First-principles data

ScPd4As2 (space group #136) by GGA-PBEsol -> N(E) within ~0.4 eV of EF 0.569 states/eV per atom
BaCa (space group #129) by r²SCAN -> N(E) within ~0.2 eV of EF 1.040 states/eV per atom, ⟨vF⟩ 2.323 10⁵ m/s
IrRh2Zn(100) surface (space group #119), d_slab = 7.6 Å by r²SCAN+SOC -> work function φ 4.94 eV
Ag5Cu3 (space group #123), gold substituting for silver (site 2 of 3), site fraction 1/20 by r²SCAN -> unit-cell edge length a 2.876 Å, c-axis length 14.63 Å, avg. dopant–NN distance (13 neighbors) 2.848 Å, relative change in mean atomic volume 0.091 %
Rb4Au2O (space group C2/m), (010) surface, 10.8 Å film by r²SCAN+D3(BJ) -> calculated electronic band gap 0.97 eV
Ga3PAs2(110) surface (space group #20), d_slab = 5.3 Å by HISS+SOC (remark: doubtful: the cells may differ in a second way, such as a distortion that only some of them made, so their differences needn't come from the stated change) -> calculated electronic band gap 2.01 eV
Au7AgIn2Sn2 (space group C2/m), Ge substituting for Sn, 1 in 4 by HSE -> N(E) within ~0.4 eV of EF 0.300 states/eV per atom
Gd2CuS2Te2O14 (space group #2) by HSE (remark: doubtful) -> calculated width of the largest electronic gap close to EF 4.072 eV
Cd2Hg2Se3Te (space group P3m1), P substituting for Se (next to 1 Cd and 3 Hg), 1 in 12 by vdW-DF2 (remark: doubtful: it includes the strain energy of another functional's geometry) -> substitution energy 1.35 eV
Ca2Ir4InGe3 (space group C222), Ni substituting for Ir (site 1 of 3), 1 in 12 by r²SCAN -> substitution energy 0.67 eV
Si4Ge3Sn (space group #35), neutral vacancy on the germanium sublattice (next to 1 Ge, 2 Si and 1 Sn), relative to the pure elements, supercell of 32 atoms by SevenNet-0 (machine-learned potential) -> ΔEf 1.49 eV
chalcopyrite CuGaTe2 (space group #122), lithium substituting for gallium, site fraction 1/8 by HSE (remark: doubtful: it includes the strain energy of another functional's geometry) -> substitution energy 0.54 eV
LaNiO3 (space group R-3c), Rh substituting for Ni, 12.5% Rh by HSE (remark: doubtful) -> total magnetic moment per cell 7 μ_B, highest spin magnetic moment among all atomic sites 1.502 μ_B
YScPd (space group P-62m), (10-10) surface, 6.1 Å film by r²SCAN -> work function φ 2.99 eV
LaY4As5 (space group #12) by MACE-MPA-0 (machine-learned potential) -> average volume per atom 25.9 Å³ per atom
CrRu2Zn(110) surface (space group #123), d_slab = 6.1 Å by MACE-MPA-0 (machine-learned potential) -> surface energy 2.22 J/m²